First-principles data

Formula, System, Method, Remark, Result
free-standing α-PbO2-type (Pbcn) TiO2(001) slab with 6 cation layers, "4.5 × 5.5 × 4.9 Å cell setting, 2×1 lateral supercell, uptake of 3 H2O per 50 Å² of each surface", r2SCAN+rVV10, not checked against measurements; sensitive to the arrangement of H; the k-mesh can miss a band edge, average ionization potential of the two surfaces 6.55 eV; electron affinity χ (two-surface average) 3.58 eV; calculated electronic band gap (counting any surface states) 2.98 eV
"substrate-free HfO2 film with a thickness of 8 cation layers, cut parallel to the (101) plane of the polar Pca21 crystal", "polar axis: c, adsorbed H2O: 4 per face, cell area: 36 Å²", one-shot HSE06 on r2SCAN+rVV10 orbitals and geometries, not checked against measurements; it may have no barrier to the lower form; some molecules are loosely bound and turn easily; sensitive to the arrangement of H; only metastable; the k-mesh can miss a band edge, ionization potential of the negatively polarized surface 6.80 eV; electron affinity of the negative polar surface 2.43 eV
"substrate-free HfO2 film with a thickness of 6 cation layers, cut parallel to the (111) plane of the polar Pca21 crystal", "polar c axis, 1×2 supercell, 2 OH⁻ adsorbed on the positive surface and as many H⁺ on the negative, 2 Y substituting for Hf and 1 O vacancy, all per 90 Å² cell, dopants in the central layers", r2SCAN+rVV10, not checked against measurements; sensitive to the arrangement of H; the k-mesh can miss a band edge, ionization energy (IE) of the surface toward which the polarization points 6.15 eV; ionization potential of the negatively polarized surface 6.21 eV; E_vac − E_CBM at the positive polar face 1.83 eV; electron affinity of the negative polar surface 1.89 eV; calculated electronic band gap (counting any surface states) 4.32 eV
isolated slab of 6 cation layers cleaved from bulk rutile SnO2 (P42/mnm) along the (110) plane, "2×1 cell, bare, 2 Al on Sn sites and 1 O vacancy per 43 Å² cell, dopants in the middle layers", r2SCAN+rVV10, not checked against measurements; the k-mesh can miss a band edge, E_vac − E_VBM at the surface with the higher E_vac 7.77 eV; lower of the two faces' vacuum levels minus the valence band edge energy 7.69 eV; depth of the conduction band minimum below the higher of the two surface vacuum levels 6.43 eV; lower-vacuum-level-side electron affinity 6.35 eV; calculated electronic band gap (counting any surface states) 1.34 eV
isolated slab of 3 cation layers cleaved from bulk rutile SnO2 (P42/mnm) along the (101) plane, adsorbate-free, HSE06 on r2SCAN+rVV10 geometries, not checked against measurements; the k-mesh can miss a band edge, average ionization potential of the two surfaces 8.28 eV; electron affinity χ (two-surface average) 5.98 eV; calculated electronic band gap (counting any surface states) 2.30 eV
"wurtzite AlN (10-10) slab model (space group P63mc, 6 cation layers, no substrate)", "p(3×2), clean surfaces, 1 Y on Al sites per 92 Å², dopants one cation layer below the surface", r2SCAN+rVV10, not checked against measurements; the k-mesh can miss a band edge, ionization energy (IE) on the side nearer the dopant atoms 5.60 eV; ionisation potential of the surface furthest from the dopants 5.85 eV; EA (surface nearest the dopants) 2.61 eV; χ (surface far from the dopants) 2.87 eV; calculated electronic band gap (counting any surface states) 2.98 eV
"substrate-free ZrO2 film 6 cation layers thick, cut parallel to the (-111) plane of the monoclinic P21/c crystal", "In-doped in the first subsurface cation layer, 2 In on Zr sites and 1 oxygen vacancy per 44 Å², unpassivated", one-shot HSE06 on r2SCAN+rVV10 orbitals and geometries, not checked against measurements; includes a move of the O vacancy to the surface; the k-mesh can miss a band edge, ionization energy (IE) on the side nearer the dopant atoms 6.87 eV; ionisation potential of the surface furthest from the dopants 7.59 eV; EA (surface nearest the dopants) 2.39 eV; χ (surface far from the dopants) 3.10 eV; calculated electronic band gap (counting any surface states) 4.49 eV
free-standing (111) slab of cubic (Fm-3m) ZrO2 with 5 cation layers, "2 × (O → 2 F) per face per cell, cell area 45 Å²", one-shot HSE06 on r2SCAN+rVV10 orbitals and geometries, "not checked against measurements; the film left that phase as it relaxed, and what it became depends on the search; the k-mesh can miss a band edge", average ionization potential of the two surfaces 10.01 eV; electron affinity χ (two-surface average) 3.97 eV; calculated electronic band gap (counting any surface states) 6.04 eV
isolated slab of 5 cation layers cleaved from bulk Fm-3m fluorite CeO2 parallel to (111), after adsorption of 3 HF per 51 Å² on each of the two surfaces, one-shot HSE06 on r2SCAN+rVV10 orbitals and geometries, this method missed its lab check; sensitive to the arrangement of H; the k-mesh can miss a band edge, "IP (bulk VBM, average of both sides) 8.50 eV"
"substrate-free HfO2 film with a thickness of 6 cation layers, cut parallel to the (100) plane of the polar Pca21 crystal", "polar c axis, 1×2 surface cell (51 Å²), unpassivated, 2 Sm_Hf + 1 V_O per cell, Sm in the subsurface (second) cation layer", r2SCAN+rVV10, not checked against measurements; the k-mesh can miss a band edge; 4f levels left out, ionization energy (IE) on the side nearer the dopant atoms 7.01 eV; ionisation potential of the surface furthest from the dopants 7.67 eV; EA (surface nearest the dopants) 3.26 eV; χ (surface far from the dopants) 3.93 eV; calculated electronic band gap (counting any surface states) 3.74 eV
"substrate-free ZrO2 film 6 cation layers thick, cut parallel to the (-111) plane of the monoclinic P21/c crystal", "bare, 1 Sn_Zr per 44 Å² cell, dopants in the second cation layer", one-shot HSE06 on r2SCAN+rVV10 orbitals and geometries, not checked against measurements; the k-mesh can miss a band edge, ionization energy (IE) on the side nearer the dopant atoms 7.59 eV; ionisation potential of the surface furthest from the dopants 7.60 eV; EA (surface nearest the dopants) 2.69 eV; χ (surface far from the dopants) 2.69 eV; calculated electronic band gap (counting any surface states) 4.90 eV
"substrate-free Hf0.5Zr0.5O2 film 6 cation layers thick, cut parallel to the (001) plane of the antipolar Pbca crystal", "indexed with a 10.0 × 5.2 × 5.1 Å unit cell, Hf and Zr alternating plane by plane, unpassivated faces, 2 Y at Hf sites plus 1 vacant O site per 53 Å² cell, dopants in the next-to-outermost cation layer", r2SCAN+rVV10, not checked against measurements; includes a lasting rearrangement of the host; the k-mesh can miss a band edge, ionization energy (IE) on the side nearer the dopant atoms 7.85 eV; ionisation potential of the surface furthest from the dopants 6.73 eV; EA (surface nearest the dopants) 4.22 eV; χ (surface far from the dopants) 3.10 eV; calculated electronic band gap (counting any surface states) 3.63 eV